{"formula": "gas-phase DEA reaction SiCl(OSiH₃) + e⁻ → Si(OSiH₃) + Cl⁻", "xc": "CCSD(T)//ωB97X-D3(BJ)", "remark": "not checked against measurements", "thermochemical threshold energy at 0 K [eV]": 1.11}
{"formula": "a-InGaZnO₄ obtained at a quenching rate of 3 K ps⁻¹", "case": "O atom (bonded to 1 In, 2 Ga and 1 Zn at 1.91 to 2.13 Å), no defects, quench #1", "xc": "LAK on r²SCAN geometries", "remark": "such values missed their lab check; a learned potential made the glass; the sign means little, as η is near 1", "quadrupole coupling C_Q of ¹⁷O [MHz]": 2.99}